DFT results

Crystal; System; Method; Remark; Offset of the solid's Fermi-referenced Ta 4f binding energy from the vacuum-referenced Ta 4f ionization energy of gaseous TaF5 [eV]; XPS binding-energy shift of Ta 4f referenced to the average line in the electrode's interior [eV]
(001)-oriented monoclinic HfO2 between (001)-oriented TaN electrodes; "Ta atom (bonded to 4 N at 2.13 to 2.33 Å and 1 Ta at 3.09 Å; 2.2 Å into the electrode from the electrode's outer plane) in a stack"; LAK ΔSCF on r2SCAN geometries; "atoms' shifts narrowly missed their lab check; one small model of the interface; the stack has a lower, rebuilt form"; -12.27; -0.41